Simulation summary

- ε-Ti2N (P42/mnm), +0.75% uniaxial strain along [110]: SCAN density of electronic states g(E) within roughly 0.2 eV on either side of the Fermi level 0.463 states/eV per atom
- ScInTe2 (R-3m): PET-OMAD-S (machine-learned potential) C44 33.71 GPa, VRH Poisson's ratio 0.228, polycrystalline longitudinal elastic wave velocity v<sub>l</sub> 3.356 km s⁻¹, shear sound speed (polycrystalline) 1.993 km s⁻¹, Debye characteristic temperature from elastic data 213.6 K
- monoclinic Ge<sub>6</sub>S<sub>2</sub>Se<sub>3</sub>Te (C2/m): DFT (PBEsol) (remark: without LO-TO splitting) highest-frequency Γ mode without LO–TO splitting 214 cm⁻¹
- hexagonal Hf<sub>4</sub>GeC<sub>2</sub>S (P-6m2): DFT (PBEsol) E<sub>form</sub> -1.16 eV per atom
- Ga2PbBr6 (R3), -3% biaxial strain in the (0001) plane: r2SCAN+D3(BJ) atomic volume 31.9 Å³/atom
- monoclinic ordered In<sub>0.25</sub>Al<sub>0.75</sub>As<sub>0.25</sub>Sb<sub>0.75</sub> (Pm): DFT (LDA) (remark: doubtful: the gap is so narrow that the bands may be inverted) conduction-band effective mass 0.08 m_0
- rhombohedral ordered Mg<sub>0.8</sub>Zn<sub>0.2</sub>Se (R3m): HISS computed min. direct gap 3.410 eV
- RbScGeCl6 (No. 149), -2.25% biaxial strain parallel to (10-10): hybrid DFT (HSE06) (remark: without LO-TO splitting) highest-frequency Γ mode without LO–TO splitting 306 cm⁻¹
- Mg2LiCuV2O8 (Amm2): DFT (r2SCAN) atomic volume 10.8 Å³/atom
- InGeCrF6 (P3), -1.5% uniaxial strain along [11-20]: DFT (LDA) maximum site-projected spin moment 2.696 μB
- BaInCu2 (R3m): SevenNet-l3i5 (machine-learned potential) G<sub>VRH</sub> 14.37 GPa, Hill Young's modulus E<sub>H</sub> 38.85 GPa, C11 76.05 GPa, C12 36.30 GPa, C13 26.01 GPa, C33 68.17 GPa
- orthorhombic Ti<sub>4</sub>N<sub>3</sub> (Cmmm), uniaxially strained by -1.5% along [010]: GFN1-xTB (tight binding) atomic volume 10.4 Å³/atom
- triclinic GaZn<sub>2</sub>SbSO<sub>5</sub> (P1): MACE-MPA-0+D3(BJ) (machine-learned potential) (remark: without LO-TO splitting) highest-frequency Γ mode without LO–TO splitting 646 cm⁻¹
- tetragonal K<sub>2</sub>NaInF<sub>6</sub> (I4/m): hybrid DFT (HSE06) computed min. direct gap 7.691 eV
- rhombohedral silver nitrate (R-3c): DFT (LDA) (remark: doubtful: it includes the strain energy of another functional's geometry) E<sub>form</sub> -0.49 eV per atom; vs lab value: AgNO3 (Pbca): formation enthalpy = -124.4 kJ/mol (298 K)
- LiCo2Si (Fm-3m): RPA@PBEsol (remark: doubtful: it includes the strain energy of another functional's geometry) E<sub>form</sub> -0.30 eV per atom
- Ba2LaPdO6 (Fm-3m): MACE-MPA-0 (machine-learned potential) E<sub>form</sub> -2.26 eV per atom
- CsRbSn2O3 (R-3m), -2.4% biaxial strain in the (10-10) plane, other dimensions held: DFT (LDA) energy difference ΔE with respect to the unstrained lattice 6.472 meV per atom, average in-plane normal stress (+ tensile, − compressive) -1.962 GPa
- CaAuZn2 (R3m): DFT (LDA) E<sub>form</sub> -0.36 eV per atom
- rhombohedral Cu<sub>2</sub>TeBr<sub>6</sub> (R-3): rev-vdW-DF2 E<sub>form</sub> -0.52 eV per atom
- monoclinic Ba<sub>2</sub>MgIn<sub>3</sub> (Cm): N12 density of electronic states g(E) within roughly 0.2 eV on either side of the Fermi level 0.567 states/eV per atom
- orthorhombic Pb<sub>3</sub>SnS<sub>2</sub>Se<sub>2</sub> (Cmmm): optPBE-vdW (remark: without LO-TO splitting) highest-frequency Γ mode without LO–TO splitting 207 cm⁻¹
- trigonal ordered Cd<sub>0.75</sub>Zn<sub>0.25</sub>S<sub>0.125</sub>Se<sub>0.875</sub> (P3m1), under biaxial strain of +3% in the (0001) plane: DFT (PBEsol) energy difference ΔE with respect to the unstrained lattice 12.61 meV per atom, average in-plane normal stress (+ tensile, − compressive) 2.497 GPa
- Ta2S5 (C2/m): MS-PBEl atomic volume 31.5 Å³/atom